Calculated properties

Within PBEsol, Ir substituting for Zr in Zr2Si (I4/mcm) (1 in 16) is found to have a substitution energy of 0.64 eV.